1. gaseous Se(SiMe3)F, name: fluoro(trimethylsilyl)selenium: ωB97M-V//ωB97X-D3(BJ) (remark: not checked against measurements) vertical ionization energy 8.80 eV, adiabatic ionization energy 8.46 eV, vertical electron affinity 0.05 eV, adiabatic electron affinity (the anion is rearranged) 2.03 eV, anion vertical detachment energy (the anion is rearranged) 3.76 eV
2. gaseous V(O)H, name: hydridooxovanadium: B2GP-PLYP-D3(BJ)//ωB97X-D3(BJ) (remark: not checked against measurements; spin-contaminated) vertical ionization energy 8.99 eV
3. gaseous GaBr3(CO), name: tribromo(carbonyl)gallium: CCSD(T)//ωB97X-D3(BJ) (remark: not checked against measurements) vertical ionization energy 10.61 eV, adiabatic ionization energy 10.05 eV, vertical electron affinity 0.06 eV, adiabatic electron affinity 1.83 eV, anion vertical detachment energy 2.90 eV
4. gaseous HfCpF2, name: (cyclopentadienyl)difluorohafnium: ωB97M-V//ωB97X-D3(BJ) (remark: not checked against measurements) vertical ionization energy 6.81 eV, adiabatic ionization energy 6.69 eV, vertical electron affinity 0.39 eV, adiabatic electron affinity 0.47 eV, anion vertical detachment energy 0.51 eV
5. gaseous Ir(acac)2, name: bis(acetylacetonato)iridium: r2SCAN-D4//ωB97X-D3(BJ) (remark: not checked against measurements; an electronic state is unsure) vertical ionization energy 6.76 eV, adiabatic ionization energy 6.55 eV
6. gaseous CF3SO3H, name: trifluoromethanesulfonic acid: ωB97M-V//ωB97X-D3(BJ) vertical ionization energy 12.60 eV, adiabatic ionization energy 11.45 eV
7. gaseous HfBr(NMe2)3, name: bromotris(dimethylamido)hafnium: r2SCAN-D4//ωB97X-D3(BJ) (remark: not checked against measurements) vertical ionization energy 7.52 eV, adiabatic ionization energy 7.15 eV
8. gaseous PBr2, name: phosphorus dibromide: r2SCAN-D4//ωB97X-D3(BJ) (remark: not checked against measurements) vertical ionization energy 8.55 eV, adiabatic ionization energy 8.47 eV, vertical electron affinity 1.40 eV, adiabatic electron affinity 1.62 eV, anion vertical detachment energy 1.72 eV
9. gaseous In(Me-amd), name: (N,N'-dimethylacetamidinato)indium: B2GP-PLYP-D3(BJ)//ωB97X-D3(BJ) (remark: not checked against measurements) vertical ionization energy 7.39 eV, adiabatic ionization energy 7.06 eV
10. gaseous AlH2(OSiMe3), name: dihydrido(trimethylsiloxo)aluminium: B2GP-PLYP-D3(BJ)//ωB97X-D3(BJ) (remark: not checked against measurements) vertical ionization energy 10.01 eV, adiabatic ionization energy 9.09 eV, adiabatic electron affinity 0.15 eV, anion vertical detachment energy 1.11 eV
11. gaseous TeCl, name: tellurium monochloride: r2SCAN-D4//ωB97X-D3(BJ) (remark: not checked against measurements) vertical ionization energy 8.81 eV, adiabatic ionization energy 8.78 eV, vertical electron affinity 2.10 eV, anion vertical detachment energy 2.28 eV
12. gaseous ZrF2(NMe2), name: (dimethylamido)difluorozirconium: CCSD(T)//ωB97X-D3(BJ) (remark: not checked against measurements) vertical ionization energy 6.81 eV, adiabatic ionization energy 6.69 eV, vertical electron affinity 0.65 eV, adiabatic electron affinity 0.71 eV, anion vertical detachment energy 0.73 eV
13. gaseous AsH2(SiMe3), name: (trimethylsilyl)arsine: B2GP-PLYP-D3(BJ)//ωB97X-D3(BJ) (remark: not checked against measurements) vertical ionization energy 8.89 eV, adiabatic ionization energy 8.09 eV
14. gaseous Zr(vinyl)4, name: tetravinylzirconium: r2SCAN-D4//ωB97X-D3(BJ) (remark: not checked against measurements) vertical ionization energy 8.25 eV, adiabatic ionization energy (the cation is rearranged) 5.01 eV, adiabatic electron affinity 0.75 eV, anion vertical detachment energy 1.11 eV
15. gaseous BHCl, name: chlorohydridoboron: B2GP-PLYP-D3(BJ)//ωB97X-D3(BJ) (remark: not checked against measurements) vertical ionization energy 8.70 eV, vertical electron affinity 0.06 eV, adiabatic electron affinity 0.53 eV, anion vertical detachment energy 1.12 eV
16. gaseous Al(vinyl), name: vinylaluminium: B2GP-PLYP-D3(BJ)//ωB97X-D3(BJ) (remark: not checked against measurements) vertical ionization energy 7.85 eV, adiabatic ionization energy 7.73 eV
17. gaseous SiCl2, name: silicon dichloride: PBE0-D3(BJ)//ωB97X-D3(BJ) vertical ionization energy 9.93 eV, adiabatic ionization energy 9.46 eV
18. gaseous AlMe(OH2), name: aqua(methyl)aluminium: CCSD(T)//ωB97X-D3(BJ) (remark: not checked against measurements) vertical ionization energy 6.93 eV, adiabatic ionization energy 6.60 eV
19. gaseous Ti(SiH3)Cl3, name: trichloro(silyl)titanium: B2GP-PLYP-D3(BJ)//ωB97X-D3(BJ) (remark: not checked against measurements) vertical ionization energy 9.60 eV, adiabatic ionization energy (the cation is rearranged) 7.91 eV, vertical electron affinity 1.90 eV, adiabatic electron affinity 2.48 eV, anion vertical detachment energy 2.87 eV
20. gaseous SnCp2, name: bis(cyclopentadienyl)tin: ωB97M-V//ωB97X-D3(BJ) (remark: not checked against measurements) vertical ionization energy 7.94 eV, adiabatic ionization energy (the cation is rearranged) 7.24 eV, adiabatic electron affinity (the anion is rearranged) 0.36 eV, anion vertical detachment energy (the anion is rearranged) 1.56 eV
21. gaseous AlH(NHtBu), name: (tert-butylamido)hydridoaluminium: r2SCAN-D4//ωB97X-D3(BJ) (remark: not checked against measurements) vertical ionization energy 7.50 eV, adiabatic ionization energy 6.29 eV, vertical electron affinity 0.48 eV, adiabatic electron affinity 0.87 eV, anion vertical detachment energy 1.19 eV
22. gaseous Nb(OEt)4, name: tetraethoxoniobium: r2SCAN-D4//ωB97X-D3(BJ) (remark: not checked against measurements) vertical ionization energy 5.73 eV, adiabatic ionization energy 4.67 eV, adiabatic electron affinity 0.46 eV, anion vertical detachment energy 0.79 eV
23. gaseous ZnEt(nPr), name: ethyl(propyl)zinc: ωB97M-V//ωB97X-D3(BJ) vertical ionization energy 8.64 eV
24. gaseous SiH2(NH2)2, name: diaminosilane: ωB97M-V//ωB97X-D3(BJ) (remark: not checked against measurements) vertical ionization energy 9.65 eV, adiabatic ionization energy 9.04 eV
25. gaseous TiO(OH)2, name: dihydroxooxotitanium: ωB97M-V//ωB97X-D3(BJ) (remark: not checked against measurements; unsure, as CCSD(T) disagrees) vertical ionization energy 11.49 eV
26. gaseous WF2Cl2, name: dichlorodifluorotungsten: CCSD(T)//ωB97X-D3(BJ) (remark: not checked against measurements) vertical ionization energy 8.59 eV, adiabatic ionization energy 8.22 eV, vertical electron affinity 1.14 eV, adiabatic electron affinity 2.67 eV, anion vertical detachment energy 2.98 eV
27. gaseous PH(tBu), name: (tert-butyl)hydridophosphorus: B2GP-PLYP-D3(BJ)//ωB97X-D3(BJ) (remark: not checked against measurements) vertical ionization energy 8.52 eV, adiabatic ionization energy (the cation is rearranged) 6.65 eV, vertical electron affinity 0.91 eV, adiabatic electron affinity 0.99 eV, anion vertical detachment energy 1.01 eV
28. gaseous PH2(OMe), name: methoxyphosphine: r2SCAN-D4//ωB97X-D3(BJ) (remark: not checked against measurements) vertical ionization energy 9.81 eV, adiabatic ionization energy 8.67 eV
29. gaseous GaH3(thf), name: trihydrido(tetrahydrofuran)gallium: PBE0-D3(BJ)//ωB97X-D3(BJ) (remark: not checked against measurements) vertical ionization energy 9.64 eV, adiabatic ionization energy 8.50 eV
30. gaseous Y(MeCp)3, name: tris(methylcyclopentadienyl)yttrium: r2SCAN-D4//ωB97X-D3(BJ) (remark: not checked against measurements) vertical ionization energy 6.57 eV, adiabatic ionization energy 6.51 eV
31. gaseous GeMe2I, name: iododimethylgermanium: ωB97M-V//ωB97X-D3(BJ) (remark: not checked against measurements) vertical ionization energy 7.71 eV, adiabatic ionization energy 6.77 eV, adiabatic electron affinity 2.26 eV
32. gaseous SiFClBr2, name: dibromochlorofluorosilane: PBE0-D3(BJ)//ωB97X-D3(BJ) vertical ionization energy 10.81 eV, adiabatic ionization energy 10.50 eV